When an H atom (neighbours Zn at 1.81 Å (which has 3 O), Zn at 1.83 Å (3 O), Zn at 1.86 Å (3 O); nearest O at 2.71 and 2.74 Å) at an O vacancy holding one H (charge +1; as H on metal; the missing O was bonded to 4 Zn; nearest metals Zn at 1.9 Å, Zn at 1.9 Å, Zn at 2.0 Å, Zn at 2.5 Å and Zn at 3.5 Å) in amorphous indium-zinc oxide (1:2 In:Zn) is calculated with r2SCAN (remark: such values missed their lab check, which had only other elements; a learned potential made the glass), the ²H quadrupole coupling constant C_Q is -0.030 MHz and the EFG asymmetry parameter η is 0.54.